First-principles data

triclinic ZrReSe4 in P-1, neutral Re vacancy, 36-site supercell by r2SCAN+D3(BJ) => mean outward shift of the defect site's first shell of neighbours 0.091 Å, largest shift of a host atom 0.334 Å
Au$_{2}$In$_{3}$ in P$\bar{3}$m1 by HSE06 => bulk modulus 61 GPa